Calculated properties

r²SCAN+U+rVV10 predicts that CaCo<sub>4</sub>Te<sub>4</sub>O<sub>12</sub>Cl<sub>2</sub> (C2/c, No. 15) has a second-order elastic constant C<sub>11</sub> of 48.3 GPa, a second-order elastic constant C<sub>12</sub> of 30.9 GPa, a second-order elastic constant C<sub>13</sub> of 28.5 GPa, a second-order elastic constant C<sub>22</sub> of 127 GPa, a second-order elastic constant C<sub>23</sub> of 28.4 GPa and a second-order elastic constant C<sub>33</sub> of 88.9 GPa.
r²SCAN+rVV10 predicts that Ba2CaAl2Sb4 (C2/m) has a second-order elastic constant C<sub>44</sub> of 21.3 GPa, a second-order elastic constant C<sub>55</sub> of 21.2 GPa, a second-order elastic constant C<sub>66</sub> of 22.2 GPa, a second-order elastic constant C<sub>15</sub> of 1.5 GPa, a second-order elastic constant C<sub>25</sub> of -1.7 GPa and a second-order elastic constant C<sub>35</sub> of 3.8 GPa.
r²SCAN+rVV10 gives C<sub>6</sub>H<sub>5</sub>N<sub>2</sub>NaO<sub>6</sub> (C2, No. 5) a second-order elastic constant C<sub>46</sub> of 2.2 GPa.
DFT-r2SCAN gives Sc3NiRh (P21/m) a second-order elastic constant C<sub>44</sub> of 29.1 GPa, a second-order elastic constant C<sub>55</sub> of 24.0 GPa, a second-order elastic constant C<sub>66</sub> of 39.9 GPa, a second-order elastic constant C<sub>15</sub> of -6.7 GPa, a second-order elastic constant C<sub>25</sub> of 2.5 GPa and a second-order elastic constant C<sub>35</sub> of 0.4 GPa.